First-principles data

Calculations on a film of tetragonal ZrS(001) on rhombohedral NaLuS2(10-14) with r²SCAN+rVV10 yield a shortest film–substrate distance of 2.88 Å and a dipole-induced potential shift at the interface of 0.127 eV.
Calculations on a film of orthorhombic NiSi(001) on grossite CaAl4O7(110) with r²SCAN+rVV10 yield a shortest film–substrate distance of 1.68 Å and a dipole-induced potential shift at the interface of 1.64 eV.
Calculations on a film of bcc V(110) on orthorhombic Al4CO4(010), coincidence cell 2 with r²SCAN+rVV10 yield a shortest film–substrate distance of 1.97 Å and a dipole-induced potential shift at the interface of 0.0597 eV.
With r²SCAN+rVV10, we obtain for Fm-3m Ag(111) on C2/c CaAl4O7(11-1) a shortest film–substrate distance of 2.29 Å.
With r²SCAN+rVV10, we obtain for a film of cubic Nb3Sn(111) on trigonal Ge2Sb2Te5(0001) a shortest film–substrate distance of 2.83 Å and a dipole-induced potential shift at the interface of -0.421 eV.
Calculations on Fm-3m Pb(100) on F-43m CuCl(100) with r²SCAN+rVV10 yield a shortest film–substrate distance of 2.71 Å and a dipole-induced potential shift at the interface of -1.08 eV.
With r²SCAN+rVV10, we obtain for a film of cubic CoSi2(111) on rhombohedral GeSb2Te4(0001) a shortest film–substrate distance of 2.66 Å and a dipole-induced potential shift at the interface of 0.859 eV.
With r²SCAN+rVV10, we obtain for P-6m2 MoP(10-10) on Pmn21 Cu2CdGeS4(110) a shortest film–substrate distance of 2.24 Å and a dipole-induced potential shift at the interface of 0.804 eV.